Calculated properties

Within r2SCAN meta-GGA, an As vacancy near the interface of Al2O3 on cation-terminated In0.5Ga0.5As(001) (7.9 Å into the In0.5Ga0.5As from interface 1, the upper cation-terminated (001) face of In0.5Ga0.5As against Al2O3) (remark: one site in one model; one charge is only metastable; the defect moves or rebonds away from this site; the same calculation in HSE06 missed its lab check) is found to have a transition level above valence band of In0.5Ga0.5As (-1/-3) of 0.82 eV and a transition level above valence band of In0.5Ga0.5As (-2/-3) of 0.79 eV.